Simulation summary

r2SCAN meta-GGA gives a (101)-oriented surface of FeNiAs2 (space group P21/m, #11) a vacuum work function of 5.0 eV.
r2SCAN meta-GGA predicts that a (11-20)-oriented surface of Cr2Ru3Al (space group P-3m1, #164) has a vacuum work function of 4.7 eV.
r2SCAN+rVV10 gives a (301)-oriented surface of Cu3CdAs4 (space group I-42m, #121) a vacuum work function of 4.6 eV.
r2SCAN meta-GGA predicts that a (100)-oriented surface of MnCoAl2 (space group I4/mmm, #139) has a vacuum work function of 4.8 eV.
r2SCAN meta-GGA predicts that a (001)-oriented surface of Hf2Ti2C3 (space group C2/m, #12) has a vacuum work function of 3.3 eV.
r2SCAN+rVV10 gives the (110) surface of Sc4As3 (space group I4/mmm) a vacuum work function of 3.3 eV.
r2SCAN meta-GGA predicts that a (10-2)-oriented surface of Ti6VO12 (space group P1, #1) has a vacuum work function of 4.1 eV.
r2SCAN meta-GGA predicts that the (0001) surface of Y2Mn3Ni (space group R-3m) has a vacuum work function of 2.8 eV.
DFT (PBEsol) predicts that the (110) surface of Mo(N3)3 (space group Pm-3m) has a vacuum work function of 4.9 eV.
r2SCAN+rVV10 gives the (401) surface of BiPa2S6 (space group C2/m) a vacuum work function of 4.8 eV.
r2SCAN meta-GGA gives a (10-12)-oriented surface of CuReN2 (space group P63/mmc, #194) a vacuum work function of 5.2 eV.
r2SCAN meta-GGA predicts that the (111) surface of CrTe2 (space group Pa-3) has a vacuum work function of 5.2 eV.
r2SCAN meta-GGA gives a (10-14)-oriented surface of MnCu3Al4 (space group R-3m, #166) a vacuum work function of 4.2 eV.
r2SCAN meta-GGA predicts that a (101)-oriented surface of Ti4MnGaAl2 (space group Pmmm, #47) has a vacuum work function of 4.1 eV.
DFT (PBEsol) predicts that the (001) surface of YFe2B2 (space group I4/mmm) has a vacuum work function of 1.7 eV.
r2SCAN meta-GGA gives a (104)-oriented surface of Ni4Pd3Cu (space group P4/mmm, #123) a vacuum work function of 4.8 eV.
r2SCAN meta-GGA gives the (112) surface of VCrCo2Si2 (space group P21/m) a vacuum work function of 4.6 eV.
r2SCAN meta-GGA gives a (10-10)-oriented surface of CaCo2N2 (space group P-3m1, #164) a vacuum work function of 2.4 eV.
r2SCAN meta-GGA predicts that a (10-12)-oriented surface of GaTi3N2 (space group P63/mmc, #194) has a vacuum work function of 4.1 eV.
r2SCAN meta-GGA gives the (116) surface of AcFeNiGe2 (space group I-4m2) a vacuum work function of 3.5 eV.
r2SCAN+rVV10 predicts that a (01-18)-oriented surface of Th4AuAs3 (space group R-3m, #166) has a vacuum work function of 3.2 eV.
r2SCAN+rVV10 predicts that a (010)-oriented surface of InSn3Sb (space group Imma, #74) has a vacuum work function of 4.3 eV.
DFT (PBEsol) gives a (110)-oriented surface of Hf2Co2H (space group Cmce, #64) a vacuum work function of 3.7 eV.
r2SCAN meta-GGA predicts that a (11-26)-oriented surface of ScNiBe2 (space group R-3m, #166) (spin-paired calculation) has a vacuum work function of 3.8 eV.